{"formula": "trigonal Cd3Mn3S2Se4", "sg": "P-3m1, No. 164", "xc": "r2SCAN", "remark": "not the ground state", "enthalpy of formation [eV/atom]": -0.79}
{"formula": "tetragonal CsCuC2", "sg": "P4/mmm, No. 123", "xc": "SevenNet-l3i5 (machine-learned potential)", "enthalpy of formation [eV/atom]": 0.19}
{"formula": "CaAuAs", "sg": "P-6m2", "xc": "r2SCAN", "enthalpy of formation [eV/atom]": -0.95}
{"formula": "tetragonal CaTaNO2", "sg": "P4mm, No. 99", "xc": "HSE06", "enthalpy of formation [eV/atom]": -2.44}
{"formula": "TiPdAl", "sg": "P63/mmc", "xc": "LDA", "remark": "doubtful: it includes the strain energy of another functional's geometry", "enthalpy of formation [eV/atom]": -0.71}
{"formula": "vacancy-ordered double perovskite Rb2TiCl6", "sg": "Fm-3m", "xc": "MS-B86bl", "enthalpy of formation [eV/atom]": -1.81, "experimental value": "formation enthalpy = -1767 kJ/mol"}
{"formula": "tetragonal CaIrNiP2", "sg": "I-4m2, No. 119", "xc": "HSE06", "enthalpy of formation [eV/atom]": -0.85}
{"formula": "tetragonal ScIr2Ga2", "sg": "I4/mmm, No. 139", "xc": "OFR2", "enthalpy of formation [eV/atom]": -0.58}
{"formula": "orthorhombic Hg4ZnSe2Te3", "sg": "Imm2, No. 44", "xc": "r²SCAN+D3(BJ)", "remark": "doubtful: it includes the strain energy of another functional's geometry", "enthalpy of formation [eV/atom]": -0.27}
{"formula": "tetragonal MgNi2Ga", "sg": "P4/mmm, No. 123", "xc": "PBEsol", "enthalpy of formation [eV/atom]": -0.32}
{"formula": "tetragonal Ba2CuN2", "sg": "I4/mmm, No. 139", "xc": "PBEsol", "enthalpy of formation [eV/atom]": -0.41}
{"formula": "tetragonal MoIr2Cu", "sg": "P4/mmm, No. 123", "xc": "HSE06", "enthalpy of formation [eV/atom]": -0.09}
{"formula": "Zr2AlC", "sg": "R-3m", "xc": "PET-OMat-S (machine-learned potential)", "enthalpy of formation [eV/atom]": -0.69}
{"formula": "hexagonal Mg3PdGa2Al3", "sg": "P-62m, No. 189", "xc": "HSE06", "enthalpy of formation [eV/atom]": -0.36}
{"formula": "monoclinic Mg2TaN3", "sg": "C2/c, No. 15", "xc": "optB86b-vdW", "remark": "doubtful: it includes the strain energy of another functional's geometry", "enthalpy of formation [eV/atom]": -1.29}
{"formula": "orthorhombic TaNbGe2Si2", "sg": "Amm2, No. 38", "xc": "PBEsol", "enthalpy of formation [eV/atom]": -0.41}
{"formula": "monoclinic K2YCoO4", "sg": "Pm, No. 6", "xc": "PBEsol", "enthalpy of formation [eV/atom]": -1.87}
{"formula": "hexagonal Cs4Rb2PAs", "sg": "P-6m2, No. 187", "xc": "PBEsol", "enthalpy of formation [eV/atom]": -0.25}
{"formula": "monoclinic YSc4InN6", "sg": "Pm, No. 6", "xc": "HSE06", "enthalpy of formation [eV/atom]": -1.62}
{"formula": "tetragonal Ga2SnTe", "sg": "I-42d, No. 122", "xc": "LDA", "remark": "doubtful: it includes the strain energy of another functional's geometry", "enthalpy of formation [eV/atom]": -0.10}
{"formula": "CsScSTe", "sg": "R3m", "xc": "PET-OMat-S (machine-learned potential)", "enthalpy of formation [eV/atom]": -1.43}
{"formula": "cubic Lu6Al2O", "sg": "Fm-3m, No. 225", "xc": "TM", "enthalpy of formation [eV/atom]": -0.81}
{"formula": "cubic Li4HF3", "sg": "Pm-3m, No. 221", "xc": "PET-MAD-S 1.6+D3(BJ) (machine-learned potential)", "enthalpy of formation [eV/atom]": -2.56}
{"formula": "hexagonal ZnHf4InC2", "sg": "P-6m2, No. 187", "xc": "LDA", "remark": "doubtful: it includes the strain energy of another functional's geometry", "enthalpy of formation [eV/atom]": -0.66}
{"formula": "trigonal MgLaAuP2", "sg": "P3m1, No. 156", "xc": "PET-OMAD-S (machine-learned potential)", "enthalpy of formation [eV/atom]": -0.95}
{"formula": "cubic Y6AlGaN2", "sg": "Fm-3m, No. 225", "xc": "r2SCAN", "enthalpy of formation [eV/atom]": -1.11}
{"formula": "monoclinic Ag2Al2STe3", "sg": "C2, No. 5", "xc": "PBEsol", "enthalpy of formation [eV/atom]": -0.39}
{"formula": "rhombohedral CsRb2Na3Sb2", "sg": "R-3m, No. 166", "xc": "r2SCAN", "enthalpy of formation [eV/atom]": -0.51}
{"formula": "monoclinic IrPdAl4", "sg": "C2/m, No. 12", "xc": "MACE-MPA-0 (machine-learned potential)", "enthalpy of formation [eV/atom]": -0.66}
{"formula": "orthorhombic LaNdRh4Pt6", "sg": "Immm, No. 71", "xc": "r2SCAN", "enthalpy of formation [eV/atom]": -0.63}
{"formula": "monoclinic CuAgGeSeTe2", "sg": "P21, No. 4", "xc": "PBEsol", "enthalpy of formation [eV/atom]": -0.06}
{"formula": "orthorhombic Zn2TiO4 (zinc orthotitanate)", "sg": "Pbam, No. 55", "xc": "r2SCAN", "remark": "doubtful: two programs disagree under PBEsol", "enthalpy of formation [eV/atom]": -2.31, "experimental value": "Zn2TiO4 (spinel, Fd-3m): formation enthalpy = -1652.1 kJ/mol, or -2.4461 eV/atom (298.15 K)"}